{"compound": "wurtzite AlN", "space_group": "P63mc", "system": "interstitial Si, charge +4", "method": "HSE", "shortest Si–N interatomic distance [Å]": 1.68, "d(Si–N) for the 2nd–3rd nearest N atoms [Å]": 1.78, "4th shortest Si–N interatomic distance [Å]": 1.86, "shortest Si–Al interatomic distance [Å]": 2.34}